[RPA+rSE@PBEsol//r2SCAN+rVV10] aniline adsorbed on bare monoclinic HfO2(-111), non-dissociative adsorption, θ = 0.76 nm⁻² (remark: not checked against measurements): adsorption energy (negative if bound) = -1.84 eV
[r2SCAN+rVV10] perovskite KNbO3, (001) film at +3% biaxial strain, space group Amm2 (remark: not checked against measurements): share of O in the valence band edge = 1, share of Nb in the conduction band edge = 0.84, share of O in the conduction band edge = 0.15
[PBEsol (partly with r2SCAN force constants) + T-matrix and Boltzmann transport] α-alumina (R-3c), Ge_Al center, q = -1, defect density 1×10²⁰ cm⁻³, without phonon-carrier scattering, orientational average (remark: the same calculation in r2SCAN missed its lab check on dopants that give free carriers; the defect's scattering is probably a little low): lattice thermal conductivity at 200 K = 43.1 W/(m K), lattice thermal conductivity at 400 K = 20.0 W/(m K), lattice thermal conductivity at 600 K = 13.7 W/(m K)
[r2SCAN+rVV10] AlN(10-10), with one OH on each top Al and one H on each top N, after replacing 2.2 OH per nm² by Cl, reaction OH(surface) + 1/2 Cl2(g) → Cl(surface) + 1/2 O2(g) + 1/2 H2(g), 0.93 nm² surface cell (remark: not checked against measurements; the starting surface has a lower form): mean reaction energy (from zero up to this coverage) = 1.36 eV
[PBEsol on r2SCAN+rVV10 geometries] B1 MgO with 1 substitutional Be on the Mg sublattice per 16-formula-unit supercell, (001)-oriented film under -2% biaxial strain, monoclinic Cm phase, pseudocubic axes with a ≤ b (remark: not checked against measurements): mean Born effective charge of O along a = -1.95 e, mean Born effective charge of O along b = -1.95 e, mean Born effective charge of O along c = -1.97 e
[RPBE//rev-vdW-DF2] *AlH3Cl → *AlH2Cl + *H on Al3Ti(110) (Al-terminated) (remark: the saddle is mainly another motion than the bond's breaking): activation barrier from the adsorbed reactant = 0.23 eV
[r²SCAN] heavily doped Ge (Fd-3m) with Al substituting for 1.56% of the host atoms (6.8×10²⁰ cm⁻³), neutral dopants in a periodic supercell, undoped r2SCAN lattice parameters, without SOC, CBM taken at L (remark: the same calculation in HSE06 missed its lab check; the band edge that is followed isn't the host's outermost in this method): calculated change in the band gap on doping (between the host-like band edges) = -0.008 eV
[B3LYP-D4/C-PCM] first intermediate in the aqueous cleavage of the Ge-O bond of Ge(OH)3-OGe(OH)3 (a cluster model of GeO2) by acid hydrolysis with H3O⁺, 3 further explicit waters, etchant at 1 mol/L, associative path; at this point: adduct: Ge-O distance (bond to the leaving group) = 1.785 Å
[LAK + defect scattering theory] iridium (Ir) (Fm-3m), Ti_Ir center (remark: spin-orbit coupling would change it): residual resistivity in the dilute limit = 3.01 μΩ cm per at.%
[harmonic transition-state theory on RPBE//rev-vdW-DF2] surface reaction MoOI2(a) → MoI2(a) + O(a) on the Si termination of hexagonal MoSi2(10-11): log10 of the forward rate constant in s⁻¹ (200 °C) = 5.6, log10 of the forward rate constant in s⁻¹ (300 °C) = 6.9, log10 of the forward rate constant in s⁻¹ (400 °C) = 7.8, log10 of the backward rate constant in s⁻¹ (300 °C, per site at unit coverages) = 6.7
[GGA-PBEsol] C54-titanium disilicide, a shortest, b intermediate, c longest (remark: not checked against measurements): ballistic conductance per area (across the (001) plane) = 0.535 ×10¹⁵ S/m², ballistic conductance per area (across the (100) plane) = 0.670 ×10¹⁵ S/m², ballistic conductance per area (across the (010) plane) = 0.593 ×10¹⁵ S/m², ballistic conductance per area (across the (110) plane) = 0.652 ×10¹⁵ S/m², ballistic conductance per area (across the (101) plane) = 0.643 ×10¹⁵ S/m², ballistic conductance per area (across the (011) plane) = 0.613 ×10¹⁵ S/m²
[RPBE on rescaled rev-vdW-DF2 geometries] Ru(10-10) with one Ru atom 4.6 Å below the surface replaced by Ni (remark: the same calculation in rev-vdW-DF2 missed its lab check on pure metals): substitution energy (Ni taken from ferromagnetic solid Ni, Ru returned to solid Ru) = 0.29 eV
[harmonic transition-state theory on optB88-vdW//rev-vdW-DF2] CH3NCH(O)O* fragmentation step giving CH3N* + HCOO* on an Cu(111) slab (remark: the same calculation in rev-vdW-DF2 missed its lab check on barriers): log10 of the forward rate constant in s⁻¹ (200 °C) = 9.3, log10 of the forward rate constant in s⁻¹ (300 °C) = 10.0, log10 of the forward rate constant in s⁻¹ (400 °C) = 10.5, log10 of the backward rate constant in s⁻¹ (300 °C, per site at unit coverages) = -1.3
[rev-vdW-DF2//r2SCAN+rVV10] otherwise H-passivated Si(001)-2×1 surface, reaction I* + H* → HI(g) (recombinative desorption) at the two atoms of one dimer (Ge-I and Ge-H), 2.36 nm² surface cell (remark: not checked against measurements): reaction energy (to the separated products) = 2.19 eV
[DD-PBE0 on HSE06 geometries] beta-silicon nitride, As_N center, charge -1, spin 1/2, on the N site with 3 Si at a mean 1.74 Å, about C1 symmetry, nucleus: Si with 3 N at 1.75 to 1.77 Å, 1 As at 2.25 Å and 1 Si at 2.44 Å, with the most spin (remark: this charge is never the stable one; the isotropic part lacks core polarization): isotropic ²⁹Si hyperfine coupling a = -300 MHz, axial ²⁹Si hyperfine coupling b (A∥ = a + 2b) = -34.8 MHz
[HSE06 on r2SCAN geometries] non-crystalline In–Ga–Zn oxide with [In]:[Ga]:[Zn] = 1:1:2, O atom (bonded to 1 Ga and 3 Zn; 3.39 Å from the defect) at an O vacancy holding one H (charge -1; as H on metal; the missing O was bonded to 1 In and 2 Zn; nearest metals Zn at 1.9 Å, Zn at 2.3 Å, Zn at 2.9 Å, In at 2.9 Å and Zn at 3.3 Å) (remark: such values missed their lab check; a learned potential made the glass; it may ionize in a larger cell; metals trap two of the electrons, and in HSE06 such forms are almost never as stable as charge +1; includes a lasting rearrangement of the glass): quadrupole coupling C_Q of ¹⁷O = 3.49 MHz
[rev-vdW-DF2 with HSE06 band edges] AlIn3As4 (P-43m), H_As center, ordered alloy, chemical potentials referenced to the elemental phases (remark: not checked against measurements): formation energy with Fermi level in mid gap = 2.00 eV, most stable charge with Fermi level in mid gap = 0.00 e
[rev-vdW-DF2] clean gold (111) surface, ordered monolayer of the phosphonic acid C12H27O3P (R-PO(OH)2 → RPO3* + H2, R = dodecyl), grafting density 3.43 molecules/nm², 1 per simulation cell (remark: not checked against measurements; without the herringbone reconstruction): reaction energy per molecule (from the uncoated surface and the gas, negative if favourable) = 0.33 eV, reaction energy per area (from the uncoated surface and the gas, negative if favourable) = 1.1 eV/nm², work function of the uncoated surface = 5.47 eV
[r2SCAN+rVV10] thiophene adsorbed on amorphous SiO2 with 4.1 F per nm², non-dissociative adsorption, θ = 0.69 nm⁻² (remark: one small patch, and a learned potential made the glass; the surface is metastable, as it has a lower form): net Bader charge on the adsorbate = 0.04 e, vacuum level shift on adsorption = -0.07 eV
[HISS] Si dangling bond with two C back-bonds and one N back-bond near the nitridated SiO2/4H-SiC(11-20) interface, 0.6 Å into the 4H-SiC from interface 1, total charge 0, reaction: Si• + HCl → Si-Cl + H (remark: one path at one site in one model; the start is hardly a minimum; the reactants have a lower arrangement; the products have a lower arrangement; not checked against measurements): reaction energy (final less initial state) = -0.39 eV
[ωB97M-V//r2SCAN+rVV10] clean (11-20) face of AlN, reaction Mg (adatom) + Al (top layer) → Mg (top layer) + Al (adatom) (an adatom's exchange into the top layer), 1.07 nm² surface cell (remark: not checked against measurements): reaction energy = 0.54 eV
[r2SCAN+rVV10//rev-vdW-DF2] adlayer of SiH on the Si-terminated (10-12) surface of TaSi2, surface cell area 1.53 nm² (remark: not checked against measurements): mean formation energy per adsorbate (0.7 per nm², against SiH4(g) and H2(g)) = -0.73 eV, mean formation energy per adsorbate (2.0 per nm², against SiH4(g) and H2(g)) = -0.81 eV, mean formation energy per adsorbate (3.9 per nm², against SiH4(g) and H2(g)) = -0.79 eV, mean formation energy per adsorbate (5.9 per nm², against SiH4(g) and H2(g)) = -0.66 eV, mean formation energy per adsorbate (9.8 per nm², against SiH4(g) and H2(g)) = -0.44 eV
[ωB97M-V without VV10//ωB97X-D3(BJ)] gaseous Fe(CO)3, name: tricarbonyliron: dipole moment = 1.19 D
[scalar-relativistic PBE0] free pair of neutral scandium and xenon atoms, lowest-energy state found, with respect to the isolated atoms (remark: not checked against measurements): interaction energy (0.6 Å apart) = 1071.7 eV, interaction energy (0.7 Å apart) = 641.1 eV, interaction energy (0.8 Å apart) = 412.1 eV, interaction energy (0.9 Å apart) = 278.3 eV, interaction energy (1 Å apart) = 191.9 eV, interaction energy (1.1 Å apart) = 131.3 eV
[rev-vdW-DF2] cyclopentadiene adsorbed on Rh(211) (remark: this method missed its lab check): adsorption energy (negative if bound) = -2.78 eV, formation energy (against CH4(g) and H2(g)) = 3.22 eV
[r2SCAN-D4//ωB97X-D3(BJ)] electron attachment to an isolated Y(SH)3 molecule with dissociation into neutral Y(SH)2 and the SH⁻ anion (remark: not checked against measurements): thermochemical threshold energy at 0 K = 1.90 eV
[harmonic transition-state theory on rev-vdW-DF2] CH2C(O)CHC(CH2)O* → CH2C(O)CHC(CH)O* + H* on Co(0001) (remark: this method missed its lab check on barriers): log10 of the forward rate constant in s⁻¹ (200 °C) = 6.2, log10 of the forward rate constant in s⁻¹ (300 °C) = 7.5, log10 of the forward rate constant in s⁻¹ (400 °C) = 8.4, log10 of the backward rate constant in s⁻¹ (300 °C, per site at unit coverages) = 8.5
[CCSD(T)//PBE0-D3(BJ)] gas-phase reaction Rh(EtCp)(C2H4)2 + NH3 → Rh(NH2)(C2H4)2 + EtCpH (remark: not checked against measurements; the saddle lies below the separated products; the barrier from the reactants' complex may be much higher): activation enthalpy at 298 K (one step, from separated reactants) = 168.8 kJ/mol
[PBEsol on r2SCAN+rVV10 geometries] Ta_Ga at the 180° domain wall parallel to (21-30) in hexagonal wurtzite GaN, IDB* domain wall, kink-to-kink distance 2½ cells, step carried by the kinks already present, charge state q = +2, planar defect density of 1 per 87 Å² of wall (remark: not checked against measurements): barrier for the same area of wall without the defect = 1.095 eV
[B3LYP-D4/C-PCM] Si–H bond-breaking reaction between the F⁻ anion and SiF3-H with water as solvent, associative pathway, 3 additional explicit waters, etchant concentration 1 mol/L (remark: this method missed its lab check): Gibbs energy rise at 25 °C (between the two points that set ωB97M-V's barrier) = 72.3 kJ/mol
[r2SCAN+rVV10] pristine W(110), HfCl4 adsorbed on a full inhibitor layer of butyltrihydroxysilane (bound by Si(nBu)(OH)3 → SiC4H11O3* + ½ H2; 5.4 per nm²), less one molecule per cell,, 1.48 nm² supercell (remark: the reference layer relaxed to a lower form): shortest distance from the molecule's Cl to an inhibitor's H = 2.94 Å, height of the precursor's Hf above the undisturbed layer's top heavy atom = 1.4 Å, net Bader charge of the adsorbed molecule = -0.05 e
[RPBE + transition-state theory with r2SCAN vibrations] purple plague (AuAl2) (Fm-3m), ideal stoichiometry (remark: the same calculation in r2SCAN missed its lab check on diffusion in compounds; a lower path may exist): Arrhenius activation energy at 300 °C of the net-transport (not tracer) diffusivity of Au = 2.43 eV, log10 of the net-transport (not tracer) diffusivity of Au in cm²/s at 100 °C = -34.2, log10 of the net-transport (not tracer) diffusivity of Au in cm²/s at 300 °C = -22.7, log10 of the net-transport (not tracer) diffusivity of Au in cm²/s at 400 °C = -19.6